Simulation summary

MoVSe2Te2 (space group P3m1, #156), Sc-on-vanadium substitution (Sc(V)), 1 out of 4 / rVV10 / density of states within about 0.4 eV of the Fermi level 0.435 states/eV per atom / spin polarisation near the Fermi level 21.98 % / net spin moment of the cell 2.994 μB / largest spin moment on one atom 0.977 μB